Simulation summary

At the r²SCAN+D3(BJ) level, Al<sub>2</sub>Ir<sub>2</sub>La [P4/nmm, No. 129] shows a DOS near E<sub>F</sub> (about ±0.2 eV) of 0.443 states/eV per atom.
According to r2SCAN meta-GGA, Zn8Se4Te3S [R3m] has a directional harmonic mean hole mass ⟨1/m<sub>h</sub>*⟩⁻¹ of 0.270 m_0 and an energy of mixing ΔE<sub>mix</sub> (reference states: Zn<sub>2</sub>SeTe and Zn<sub>2</sub>SeS, both in space group R3m) of 13.07 meV per atom.
At the HSE06 hybrid DFT level, the (010) surface plane of Li<sub>3</sub>SbNi<sub>2</sub>O<sub>6</sub> [C2/m, No. 12] (8.9 Å thick film) shows a specific surface energy of 1.23 J m-2.
At the r2SCAN meta-GGA level, the (10-10) surface of Mg3La3Pd2In [P-62m] (6.5 Å film) shows a specific surface energy of 0.99 J m-2.
At the r2SCAN meta-GGA level, Mo<sub>3</sub>VGe<sub>5</sub>Si<sub>3</sub> [Pm, No. 6] shows a DOS near E<sub>F</sub> (about ±0.4 eV) of 0.257 states/eV per atom.
At the DFT-LDA level, the (0001) surface plane of Mo<sub>2</sub>W<sub>3</sub>Ta<sub>2</sub> [R-3m, No. 166] (12.9 Å thick film) shows a computed E<sub>g</sub> of 0.00 eV.
At the HSE06+D3(BJ) level, the Ga<sub>As</sub> defect (site 1 of 2) in monoclinic As<sub>2</sub>Se<sub>3</sub> [P2<sub>1</sub>/c, No. 14] (substitution level 1/16) (remark: doubtful: it includes the strain energy of another functional's geometry) shows an energy of substitution of -0.38 eV.
At the HISS level, the (110) surface plane of In<sub>4</sub>Pd<sub>4</sub>Mg<sub>5</sub> [I4/m, No. 87] (8.6 Å thick film) (remark: doubtful) shows a DOS near E<sub>F</sub> (about ±0.2 eV) of 0.302 states/eV per atom.
At the SevenNet-0 (machine-learned potential) level, the (001) surface of B20 CrGe [P213] (4.7 Å film) shows a specific surface energy of 1.04 J m-2.
At the r2SCAN meta-GGA level, the (10-10) surface plane of Ga<sub>3</sub>N<sub>2</sub>P [P31m, No. 157] (15.3 Å thick film) shows an IP of 5.63 eV.
At the r2SCAN meta-GGA level, the (100) surface plane of ZrSc<sub>2</sub>O [Cmmm, No. 65] (7.2 Å thick film) shows a DOS near E<sub>F</sub> (about ±0.2 eV) of 0.926 states/eV per atom.
According to DFT (PBEsol), Fe4Co3Pd [I4/mmm] has a net magnetization of 2.02 μB per atom.